Simulation summary

formula  symmetry  case  functional  remark  result
Hf3Nb2C3N2  -  (110) film, about 9 Å thick (on the ordered crystal's own axes), with Ge for the outermost C  BEEF-vdW  -  DOS near E_F (about ±0.2 eV) 0.407 states/eV per atom
Ta2N  P-31m  Sb substituting for Ta, 1 in 18  r2SCAN  -  DOS near E_F (about ±0.4 eV) 0.371 states/eV per atom
La3MnFeSb3O14  R-3m  -  BEEF-vdW  -  DOS near E_F (about ±0.4 eV) 0.195 states/eV per atom; spin polarization near the Fermi level -35.58 %; maximum local spin moment 4.479 μ_B
Ba2Sr2HfSnS8  Pm  -  HSE06  -  average distance between Sn and its 4 nearest neighbours 2.374 angstrom; average distance between Hf and its 4 nearest neighbours 2.361 angstrom
Pd7Ni  Fm-3m  -  r2SCAN+rVV10  -  DOS near E_F (about ±0.4 eV) 1.250 states/eV per atom; spin polarization near the Fermi level -48.87 %; maximum local spin moment 1.128 μ_B
Ti3MoIr2  Cmmm  (100) surface, 8.7 Å film  PBEsol  -  workfunction 4.66 eV
Ga4AlP3As2  R3m  Cd substituting for Ga (site 1 of 4), 1 in 16  PBEsol  doubtful: the moment doesn't fit the electron count, so bands are partly filled on this k-mesh  total magnetization of the cell 0.556 μ_B; maximum local spin moment 0.084 μ_B
HfPtGe  Pnma  (001) surface, 15.3 Å film  WC  doubtful: it includes the strain energy of another functional's geometry  surface energy σ 2.37 J m-2
HfTi2GeO8  Pm  neutral O vacancy (site 7 of 8), 24-atom cell, from the pure elements  HSE06  -  formation energy E_f 6.14 eV
MgPb2I6  C2/m  2D form, 3-layer  rVV10  -  electron affinity 3.78 eV
Mn5FeCo4  P4/mmm  (110) facet, film 4.0 angstroms in thickness  PBEsol+SOC  -  DOS near E_F (about ±0.2 eV) 1.197 states/eV per atom; maximum local spin moment 3.823 μ_B; largest magnitude of the atomic orbital moment μ_L 0.115 μ_B
CuZn3Ga  Cmcm  (010) facet, film 17.2 angstroms in thickness  optPBE-vdW  -  computed energy band gap 0.00 eV
HfNb2Ge  Cmcm  (001) facet, film 8.1 angstroms in thickness  r2SCAN+SOC  -  DOS near E_F (about ±0.2 eV) 0.903 states/eV per atom
Fe7Ni3  C2/m  (100) surface, 18.8 Å film  r2SCAN  -  DOS near E_F (about ±0.2 eV) 0.822 states/eV per atom; spin polarization near the Fermi level -67.95 %; maximum local spin moment 3.110 μ_B
Zr2WMoS8  Pm  neutral S vacancy (VS) (site 6 of 8), 24-atom supercell  SOGGA11  -  DOS near E_F (about ±0.4 eV) 0.462 states/eV per atom
LuFe4Al8  I4/mmm  neutral Al vacancy (VAl) (14-fold site), 26-atom supercell  r2SCAN  -  DOS near E_F (about ±0.4 eV) 0.507 states/eV per atom; spin polarization near the Fermi level -39.62 %; maximum local spin moment 2.135 μ_B